Crystal; Space group; System; Functional; Remark; Result
Ir4Pt6Ni2CuAu3; P1; at 6 GPa; LDA; -; calculated band gap 0.00 eV
Ca2Ag2Ni7Au; Pm; -; GGA-PBEsol; -; density of states within about 0.4 eV of the Fermi level 1.046 states/eV per atom
Li2SnP2; P-3m1; -; AM05; doubtful: it includes the strain energy of another functional's geometry; formation energy -0.29 eV per atom
AuCu; Pm-3m; -; HSEsol; -; "density of states within about 0.2 eV of the Fermi level 0.229 states/eV per atom; mean Fermi velocity 15.60 10⁵ m/s"
Ga2Ge2Te7; C2/m; -; GGA-PBEsol; -; "lattice constant a 8.013 Å; lattice constant b 14.01 Å; lattice constant c 7.156 Å; density 4.922 g/cm³; mean distance to the nearest neighbour 2.654 Å; β of the conventional cell 98.45 °"
hexagonal Y3Pt2Hg3; P-62m; -; GGA-PBEsol; -; formation energy -0.88 eV per atom
tetragonal Mg6CdAl; P4/mmm; -; OFR2; -; formation energy -0.02 eV per atom
trigonal Ba2CN2H2; P-3m1; -; HSE; doubtful: two programs disagree under PBEsol; calculated band gap 3.99 eV
orthorhombic Rb2AuBi; Cmcm; -; WC; -; calculated band gap 0.93 eV
triclinic CH3F2NOS; P-1; under 1 GPa; r²SCAN+D4; -; volume 10.3 Å³ per atom
trigonal WMo2S4Te2; P3m1; -; HSE06+D3(BJ); -; calculated band gap 0.00 eV
LiNbFeSn; F-43m; -0.5% biaxial strain in the (001) plane; optB86b-vdW; -; volume 14.3 Å³ per atom
hexagonal Cr3GaC2; P6_3/mmc; -; GGA-PBEsol; -; "lattice constant a 2.861 Å; lattice constant c 16.98 Å; density 6.890 g/cm³; mean distance to the nearest neighbour 2.060 Å; shortest distance from C to its first shell of neighbours 1.918 Å; longest distance from C to its first shell of neighbours 2.040 Å"
tetragonal MgNi5Al2; I4/mmm; in the unit cell of MgPt5Al2; v2-sregTM; -; calculated band gap 0.00 eV
monoclinic CBr3F3Ge; C2/m; under 2 GPa; ωB97X; -; calculated band gap 9.61 eV
cubic MgV3N; Pm-3m; -; r²SCAN+SOC; -; "density of states within about 0.2 eV of the Fermi level 0.781 states/eV per atom; largest spin moment on one atom 0.829 μB; largest orbital moment on one atom, in size 0.016 μB"
rhombohedral Ba2CoB2O6; R-3m; (0001) biaxial strain, ε∥ = +3.6%, ε⊥ = 0; GGA-PBEsol; -; net magnetic moment 0.27 μB per atom
monoclinic Ti4Mo3; Cm; under 10 GPa; r²SCAN; -; "longest distance from Mo to its first shell of neighbours 3.272 Å; change in volume -5.454 %"
Hf3Fe; P4/mmm; -; GGA-PBEsol; -; calculated band gap 0.00 eV
tetragonal GeSnO2Br2; P4mm; -; r²SCAN; doubtful: it includes the strain energy of another functional's geometry; formation energy -1.00 eV per atom
cubic Sc4Te3Se; Fm-3m; -; MS-B86bl; doubtful: it includes the strain energy of another functional's geometry; energy relative to the Cmmm order 44.54 meV/atom
rhombohedral Ta2Al3Ti2; R-3m; -; PET-OMat-S (machine-learned potential); -; "elastic constant C11 199.1 GPa; elastic constant C12 103.2 GPa; elastic constant C13 80.35 GPa; elastic constant C33 218.9 GPa; elastic constant C44 27.05 GPa"
orthorhombic Zr3Pd3Al2Ga; Ama2; -; OFR2; doubtful: it includes the strain energy of another functional's geometry; formation energy -0.77 eV per atom
triclinic CrPt4; P-1; (100) biaxial strain, ε = -3.6%; GGA-PBEsol; -; volume 14.0 Å³ per atom